Computed values

* Ir(111) slab with a p(2×2) array of O adatoms in threefold fcc positions (¼ monolayer), surface Ir atom (bonded to H and 9 Ir; 1.2 Å below the adsorbate-free surface's top heavy atom; one of 3 alike) beside intact adsorbed Al(NMe2)3, surface coverage 0.98 nm⁻²: r²SCAN ΔSCF on r²SCAN+rVV10 geometries (remark: its lab check passed, but had no case like this) BE(Ir 4f7/2) relative to the Fermi edge with single-line experimental calibration 60.34 eV, Ir 4f7/2 relative binding energy (substrate line set to zero) -0.47 eV, ΔBE_initial(Ir 4f7/2) vs. substrate peak -0.53 eV, core-hole screening contribution to the Ir 4f7/2 BE shift relative to the substrate signal 0.06 eV
* 4H-SiC, Si-site Pd, 4H polytype, charge +1, spin 1/2, on the hexagonal site of Si, about C3v symmetry, nucleus: C with 4 Si at 1.88 to 1.89 Å, 2.95 Å from the atom with the most spin, mean of 3 alike: HSE ¹³C hyperfine tensor eigenvalue with the smallest absolute value 7.33 MHz, principal ¹³C hyperfine coupling constant of intermediate magnitude 7.46 MHz, largest-magnitude principal value of the ¹³C hyperfine tensor 15.2 MHz, core-polarization contribution to the ¹³C isotropic hyperfine coupling constant -2.54 MHz
* the gas-phase abstraction Ru(CH2CHCH2)2(cod) + H → Ru(cyclo[CH2CH2CHCHCH2CHCHCH])(CH2CHCH2)2 + H2, cod: 1,5-cyclooctadiene: r²SCAN-D4//ωB97X-D3(BJ) (remark: the same calculation in ωB97M-V missed its lab check on transition metals' reaction enthalpies) ΔH of reaction at 298 K -43.8 kJ/mol
* fluorinated anatase TiO₂ (001) surface bearing 4.7 terminal F/nm², after 1.6 O/nm² were each substituted by 2 F, reaction O(surface) + 2 HF(g) → 2 F(surface) + H2O(g), periodic surface cell, 1.28 nm² in area: RPBE//r²SCAN+rVV10 (remark: not checked against measurements; a rebuilt layer, which a real surface needn't reach) cumulative average reaction energy up to this coverage, starting from zero -0.78 eV, mean reaction energy between 0.8 nm⁻² and this coverage -0.71 eV
* hexagonal Al₃Y (P6₃/mmc), randomly placed Y atoms on Al sites, defect-to-lattice-site ratio 6.2:100, corresponding to 8% of the aluminum positions: GGA-PBEsol typical nearest-neighbour Y–Y separation 3.22 Å, typical interatomic distance from yttrium to the closest aluminum atom 2.99 Å, typical nearest-neighbour Al–Al separation 2.76 Å
* Pt(CH₂CHCH₂)₂ + GeH₄ → PtH(CH₂CHCH₂)₂(GeH₃) (gas phase, oxidative addition): PBE0-D3(BJ)//ωB97X-D3(BJ) (remark: the same calculation in ωB97M-V missed its lab check on transition metals' reaction enthalpies) ΔH of reaction at 298 K -16.9 kJ/mol
* SiH2I adsorbed on Ni-terminated δ-Ni2Si(100) (axes b < a < c) precovered with 5.7 I per nm², 1.05 nm² cell: optB88-vdW//rev-vdW-DF2 (remark: the same calculation in rev-vdW-DF2 missed its lab check on clean surfaces; an adsorbed state may be short-lived; a pose with a barely broken bond is lower) E_ads − E_ads(clean surface), positive if weaker 1.42 eV
* monoclinic Al₇BN₈ (Cm), interstitial Ta atom, chemically ordered alloy: DD-RSH-CAM (remark: a lower state may be missing; spin-orbit coupling matters here, and is left out; less sure for a partly filled d or f shell; this method missed its lab check) (0/−1) defect level above the top of the valence band 3.69 eV, (0/−1) defect level below the bottom of the conduction band 2.21 eV
* amorphous HfSiO4, reaction Si-O + CH3OH → Si-OCH3 + H-O of one molecule with one Si-O bond, at one 1.59 Å bond picked for a low product, with the attacked Si bonded to 4 O, and the leaving O to 1 Si and 1 Hf at an angle of 103° to the bond: rev-vdW-DF2 on r²SCAN+rVV10 geometries (remark: barely checked against measurements; a learned potential made the glass; probably about 0.2 eV too low, to judge by coupled cluster on molecules; the search is unsure in glasses with a metal; leaves out any barrier to the bond's final parting) saddle-point energy (isolated molecule + pristine glass taken as zero) 0.88 eV
* vacancy-compensated Al-doped Pca2₁ HfO₂, Al on 12.5% of cation sites and vacancies on 3.12% of O sites, in-plane lattice fixed to the polar phase's (001) plane at 0% biaxial strain, most stable orientation of this phase, one Hf₂₈Al₄O₆₂ special quasirandom structure: r²SCAN (remark: not checked against measurements) pseudocubic lattice parameter, shortest axis 4.982 Å, length of the middle pseudocubic axis 5.047 Å, maximum pseudocubic lattice parameter 5.278 Å
* orthorhombic YAl (Cmcm), randomly placed Al vacancies, defect-to-lattice-site ratio 6.2:100, corresponding to 12% of the aluminum positions: GGA-PBEsol (remark: even the perfect host changes shape in PBEsol, so it may not keep this structure; many defects may have changed form on relaxing; a cell changed shape, which a film might not allow; not fully relaxed) root-mean-square displacement of atoms from their ideal lattice positions 0.27 Å, maximum principal strain of any cell against the equal-volume ideal crystal, uncertainty up to 2 percentage points 8.5 %
* polar o-phase (Pca21) HfO₂ (100) film with 6 layers of metal ions and vacuum on both sides, Ps ∥ c, 1×2 supercell, clean faces, 1 Zr-for-Hf substitution(s) per 51 Å², located in the surface cation layer: r²SCAN+rVV10 (remark: not checked against measurements) solution energy (taking up monoclinic ZrO2 and giving off monoclinic HfO2) -0.168 eV per Zr, change in vacuum-level offset upon doping (face nearer the dopants minus far face) -0.06 eV
* MnP-type NiSi (101) twin boundary with Ru in place of Si, segregant areal density 0.99 nm^-2: LAK + Landauer transport (remark: the same calculation in r2SCAN missed its lab check on pure metals' clean boundaries; a lower structure may exist; may not be converged) solute contribution to the specific grain boundary resistance 0.78 fΩ m², RA product 2.53 fΩ m², mean probability of electron backscattering at the interface 61.0 %, Landauer conductance per unit area 0.2408 ×10¹⁵ S/m²
* free-standing GeO₂ in the rutile structure (P42/mnm, (101) slab, thickness = 6 cation layers), after in-plane lattice relaxation, areas referred to the as-cut slab, bare surfaces: r²SCAN+rVV10 (remark: not checked against measurements; the k-mesh can miss a band edge) electron affinity from the bulk CBM, averaged over both surfaces 5.52 eV
* V_Si near the Al₂O₃/4H-SiC(0001) interface, 4H-SiC(0001) Si face against Al₂O₃, interface 1, 3.3 Å into the 4H-SiC, 4 C nearest neighbours: HSE (remark: one site in one model; a metastable level; the defect moves or rebonds away from this site; this method missed its lab check; includes rebonding) ε_vert(0 → -1) − E_VBM of 4H-SiC 3.14 eV, energy gained by relaxing the defect in charge state -1 from the geometry of charge state 0 1.04 eV, ε_vert(-1 → 0) − E_VBM of 4H-SiC 1.01 eV, energy gained by relaxing the defect in charge state 0 from the geometry of charge state -1 1.09 eV, mass-weighted distortion ΔQ (0/-1) 10.1 amu^½ Å
* amorphous phase of In-Ga-Zn-O with 3:1:2 cation stoichiometry, O atom (neighbours Zn at 2.02 Å (which has 4 O), In at 2.10 Å (5 O), In at 2.17 Å (5 O), Zn at 2.39 Å (5 O)), melt-quench model no. 5, without defects, 1 eV smearing, energy calibration from the experimental ZnO peak position: r²SCAN with a full core hole (remark: not checked against measurements; a learned potential made the glass) maximum cross-section σ_max of the 1st of 2 O K-edge absorption peaks 0.74 Mb, absolute height of the 2nd of 2 peaks in the oxygen K-edge absorption spectrum 0.83 Mb
* reaction Cu(hfac)(cod)* → Cu(CF3C(O)CC(CF3)O)(cod)* + H* on Al-terminated θ-CuAl2(001) precovered with 3.8 CH3 per nm², 1.83 nm² cell, cod: 1,5-cyclooctadiene, hfac: hexafluoroacetylacetonate: rev-vdW-DF2 (remark: this method missed its lab check on clean surfaces' barriers; the surface itself rearranges; the search may have missed a lower arrangement of the layer) apparent activation barrier, referenced to the gas-phase reactant -0.84 eV
* amorphous Al2O3 with 7.2 OH per nm², C atom (bonded to 3 H and C; one of 6 alike) of intact adsorbed 2,2,6,6-tetramethyl-3,5-heptanedione (enol), coverage 0.45 per nm²: HSE06 ΔSCF on r²SCAN+rVV10 geometries (remark: not checked against measurements; one small patch, and a learned potential made the glass; the surface is metastable, as it has a lower form) core-level C 1s binding-energy shift (relative to C bonded to 3 H and C in gaseous Hthd, a mean over 6 such atoms) -0.28 eV
* polar orthorhombic (Pca21) Hf0.25Zr0.75O2 with Sc on 12.5% of the cation sites and compensating vacancies on 3.12% of the O sites, stress-free, one quasi-random Zr21Hf7Sc4O62 cell, uniform polarization reversal through the tetragonal structure: DFT-LDA (remark: not checked against measurements; probably an upper bound) energy barrier to polarisation reversal, ΔEb 11.6 meV per formula unit
* a shorted capacitor of wurtzite Al0.67Sc0.33N (0001) between Ru(0001) electrodes, 8 cation planes thick, ordered alloy with zigzag chains of the rarer cation, hcp Ru strained to fit the film, abrupt single-domain model, with 2/3 N added for each outermost cation at its top interface, polarized away from the top interface: HSE06 band edges on the r²SCAN+rVV10 line-up (remark: this method missed its lab check) EC − EF at the interface that the polarisation points away from 2.76 eV, Φn (P pointing toward the interface) 1.95 eV, hole barrier Φh at the interface with negative bound polarization charge 1.28 eV, hole injection barrier at the electrode to which the polarization points 2.09 eV
* C2H5 adsorbed on Al-terminated Al3Ta(110) precovered with 4.3 C2H5 per nm², slab area 1.4 × 10⁻¹⁴ cm² per cell: RPBE//rev-vdW-DF2 (remark: the same calculation in rev-vdW-DF2 missed its lab check on clean surfaces) formation energy relative to CH₄(g) and H₂(g) 2.54 eV, E_ads − E_ads(clean surface), positive if weaker 1.04 eV
* reaction Al(CH3)* → Al* + CH3* on Al/Co-terminated CoAl(110) precovered with 7.7 Al(CH3) per nm², slab area 0.91 × 10⁻¹⁴ cm² per cell: rev-vdW-DF2 (remark: this method missed its lab check on clean surfaces' barriers; no saddle, and the path may rise further) forward barrier on the proposed reaction coordinate, measured from the adsorbed reactant 2.43 eV, proposed-path peak energy vs. separately adsorbed products 0.50 eV
* tetragonal (P42/nmc) Hf0.5Zr0.5O2 with Pr on 18.8% of the cation sites and compensating vacancies on 4.69% of the O sites, stress-free, one quasi-random Hf13Zr13Pr6O61 cell: r²SCAN+rVV10 (remark: the tetragonal cell is distorted, and is tetragonal only on average; nearer to cubic than to tetragonal) mass density 7.946 g/cm^3
* amorphous In-Zn mixed oxide with a molar In-to-Zn ratio of 1:5, O atom (bonded to 2 In and 3 Zn at 2.04 to 2.52 Å), sample 5, generated by quenching, no defect introduced: HSE06 on r²SCAN geometries (remark: such values missed their lab check; a learned potential made the glass) ¹⁷O QCC (C_Q) -1.03 MHz
* c-BP, B-site In, electrically neutral: HSE06 (partly with r²SCAN force constants) + T-matrix (remark: not checked against measurements; from a small supercell, whose images affect the defect strongly) lowest resonant phonon-scattering frequency, sharp or broad, from the scattering phase shifts 3.4 THz
* HfBr₄* + SiCl₃* → HfBr₃* + SiBrCl₃* over Si-terminated HfSi(210), with the axes ordered b < c < a: harmonic transition-state theory on r²SCAN+rVV10//rev-vdW-DF2 (remark: the same calculation in rev-vdW-DF2 missed its lab check on barriers; only an estimate, as no saddle converged) log10 of the forward reaction rate per site in s⁻¹ at unit coverages and 200 °C -8.9, log10 of the forward reaction rate per site in s⁻¹ at unit coverages and 300 °C -4.9, log10 of the forward reaction rate per site in s⁻¹ at unit coverages and 400 °C -2.0, base-10 logarithm of the per-site reverse rate constant in s⁻¹ at 300 °C and unit coverages 13.1
* exchange reaction NbF₅(g) + In(CH₃)₃(g) → Nb(CH₃)F₄(g) + In(CH₃)₂F(g): PW6B95-D3(BJ)//ωB97X-D3(BJ) (remark: not checked against measurements) ΔH of reaction at 298 K 33.9 kJ/mol
* orthorhombic TiSi₂ (Fddd), vacancy-mediated migration of Bi, substitutional on the Si site, paired with V_Si, lattice parameters a < b < c: r²SCAN (remark: this method missed its lab check) Ea for diffusion at constant cv 0.44 eV
* amorphous In-Ga mixed oxide with a molar In-to-Ga ratio of 1:2, O atom (neighbours Ga at 1.93 Å (which has 5 O), Ga at 2.04 Å (5 O), In at 2.28 Å (6 O), In at 2.32 Å (6 O)), melt-quench model no. 4, without defects, 1 eV smearing, energy calibration from the experimental ZnO peak position: r²SCAN with half a core hole (remark: such values missed their lab check; a learned potential made the glass) oxygen K-edge photoabsorption onset (defined by σ reaching 0.25 Mb) 532.16 eV, O K-edge XAS centroid (528–548 eV) 538.61 eV, O K-edge XANES peak energy (peak 1 of 3) 534.2 eV, photon energy of O K-edge absorption peak 2 of 3 539.1 eV, hν at O K-edge XAS peak 3 of 3 545.8 eV
* amorphous InGaZnO4 (cooled at 3 K/ps), In atom (bonded to 5 O; 3.98 Å from the defect) at an O vacancy with one H 2.1 Å away (charge -1; as H on metal; the missing O was bonded to 2 In, 1 Ga and 1 Zn; the metals nearest to the vacant site are In at 1.3 Å, In at 2.1 Å, Ga at 2.3 Å, Zn at 2.7 Å and Ga at 3.4 Å): HSE06 on r²SCAN geometries (remark: such values missed their lab check, which had only other elements; a learned potential made the glass; metals trap two of the electrons, and in HSE06 such forms are almost never as stable as charge +1) C_Q(¹¹⁵In) 382 MHz
* c-Si, Sb at a substitutional site next to S at a substitutional site, spin-polarized, total moment 0 μB at charge state +1 and 1 μB at charge state 0: DD-r²SCAN + one-dimensional multiphonon theory with HSE06 coupling (remark: it has rearranged away from the named sites; from an extrapolated curve; near or past the s-wave limit, so it only shows fast capture; depends on where the coupling is taken; such values missed their lab check badly, and real capture can be far faster) σn(T = 300 K) for direct multiphonon capture of an electron at a defect of charge +1 6.7e-14 cm²
* amorphous phase of In-Ga-Zn-O with 3:2:1 cation stoichiometry, In atom (bonded to 5 O; 2.69 Å from the defect) at interstitial H (charge -1; as a hydroxyl; nearest metals In at 2.6 Å, Zn at 2.6 Å, In at 2.7 Å, Ga at 2.8 Å and Ga at 3.0 Å): LAK on r²SCAN geometries (remark: such values missed their lab check, which had only other elements; a learned potential made the glass; it may ionize in a larger cell; metals trap two of the electrons, and in HSE06 such forms are almost never as stable as charge +1) C_Q(¹¹⁵In) 141 MHz